antipolar orthorhombic (Pbca) Hf0.5Zr0.5O2 with La on 3.12% of the cation sites and H on 1.56% of the anion sites, stress-free, one quasi-random Zr16Hf15LaO63H cell by PBEsol (remark: not checked against measurements) -> shortest edge of the pseudocubic cell 5.025 Å, middle edge of the pseudocubic cell 5.077 Å, longest edge of the pseudocubic cell 5.242 Å
Pca2₁ ZrO$_2$ with 12.5% Sc on cation sites, compensated by vacancies on 3.12% of O sites, Zr$_{28}$Sc$_4$O$_{62}$ SQS supercell, one configuration, matched to the polar phase's (001) plane at +2% biaxial strain, own lowest-energy orientation by r²SCAN+rVV10 (remark: not checked against measurements) -> shortest edge of the pseudocubic cell 5.008 Å, middle edge of the pseudocubic cell 5.165 Å, longest edge of the pseudocubic cell 5.336 Å
monoclinic (P21/c) HfO2 with N on 3.12% of the anion sites and compensating vacancies on 1.56% of the O sites, clamped to the polar phase's (001) plane at -2% biaxial strain, in its own lowest orientation, Hf32O61N2 cell by r²SCAN (remark: not checked against measurements) -> shortest edge of the pseudocubic cell 4.931 Å, middle edge of the pseudocubic cell 5.138 Å, longest edge of the pseudocubic cell 5.372 Å
antipolar orthorhombic (Pbca) Hf0.5Zr0.5O2 with Sr on 3.12% of the cation sites and compensating vacancies on 1.56% of the O sites, clamped to the polar phase's (001) plane at +1% biaxial strain, in its own lowest orientation, one quasi-random Zr16Hf15SrO63 cell by PBEsol (remark: not checked against measurements) -> shortest edge of the pseudocubic cell 4.987 Å, middle edge of the pseudocubic cell 5.090 Å, longest edge of the pseudocubic cell 5.305 Å
Pca2₁ Hf$_{0.5}$Zr$_{0.5}$O$_2$ with 6.25% Ba on cation sites, compensated by vacancies on 3.12% of O sites, Hf$_{15}$Zr$_{15}$Ba$_2$O$_{62}$ SQS supercell, one configuration, matched to the polar phase's (001) plane at -2% biaxial strain, own lowest-energy orientation by LDA (remark: not checked against measurements) -> shortest edge of the pseudocubic cell 4.892 Å, middle edge of the pseudocubic cell 5.136 Å, longest edge of the pseudocubic cell 5.260 Å
Pca2₁ HfO$_2$ with 6.25% Sc on cation sites, compensated by vacancies on 1.56% of O sites, Hf$_{30}$Sc$_2$O$_{63}$ SQS supercell, one configuration, matched to the polar phase's (111) plane at -1% biaxial strain, own lowest-energy orientation by LDA (remark: not checked against measurements) -> shortest edge of the pseudocubic cell 4.964 Å, middle edge of the pseudocubic cell 4.993 Å, longest edge of the pseudocubic cell 5.150 Å
m-ZrO$_2$ (space group P21/c) with substitutional Al at 6.25% of cation sites and Cl at 3.12% of anion sites, unstressed, disorder represented by a single Zr$_{30}$Al$_2$O$_{62}$Cl$_2$ quasirandom cell by HSE06 (remark: not checked against measurements) -> shortest edge of the pseudocubic cell 5.159 Å, middle edge of the pseudocubic cell 5.159 Å, longest edge of the pseudocubic cell 5.385 Å
Hf$_{0.5}$Zr$_{0.5}$O$_2$ + 3.12 at.% Be (cation basis), orthorhombic Pbca, antipolar, with 1.56% of O sites empty to balance the dopant charge, Zr$_{16}$Hf$_{15}$BeO$_{63}$ SQS supercell, one configuration, matched to the polar phase's (111) plane at -2% biaxial strain, own lowest-energy orientation by LDA (remark: not checked against measurements) -> shortest edge of the pseudocubic cell 4.942 Å, middle edge of the pseudocubic cell 4.997 Å, longest edge of the pseudocubic cell 5.154 Å
vacancy-compensated Eu-doped HfO$_2$ (monoclinic, P21/c) with 18.8% Eu on cation sites and 4.69% vacancies on O sites, unstressed, disorder represented by a single Hf$_{26}$Eu$_6$O$_{61}$ quasirandom cell by r²SCAN (remark: not checked against measurements) -> shortest edge of the pseudocubic cell 5.208 Å, middle edge of the pseudocubic cell 5.223 Å, longest edge of the pseudocubic cell 5.351 Å
HfO$_2$ + 6.25 at.% Eu (cation basis), orthorhombic Pbca, antipolar, with 1.56% of O sites empty to balance the dopant charge, unstressed, disorder represented by a single Hf$_{30}$Eu$_2$O$_{63}$ quasirandom cell by r²SCAN+rVV10 (remark: not checked against measurements) -> shortest edge of the pseudocubic cell 5.029 Å, middle edge of the pseudocubic cell 5.077 Å, longest edge of the pseudocubic cell 5.240 Å
HfO$_2$ + 3.12 at.% Be (cation basis), orthorhombic Pbca, antipolar, with 1.56% of O sites empty to balance the dopant charge, Hf$_{31}$BeO$_{63}$ SQS supercell, one configuration, matched to the polar phase's (001) plane at 0% biaxial strain, own lowest-energy orientation by r²SCAN+rVV10 (remark: not checked against measurements) -> shortest edge of the pseudocubic cell 5.000 Å, middle edge of the pseudocubic cell 5.032 Å, longest edge of the pseudocubic cell 5.232 Å
ZrO$_2$ + 12.5 at.% Tb (cation basis), orthorhombic Pbca, antipolar, with 3.12% of O sites empty to balance the dopant charge, unstressed, disorder represented by a single Zr$_{28}$Tb$_4$O$_{62}$ quasirandom cell by r²SCAN (remark: not checked against measurements) -> shortest edge of the pseudocubic cell 5.101 Å, middle edge of the pseudocubic cell 5.163 Å, longest edge of the pseudocubic cell 5.291 Å